Simulation summary

Calculations on C22H18O6 in C2, monoclinic with r2SCAN+rVV10 yield a single-crystal elastic constant C46 of -0.7 GPa.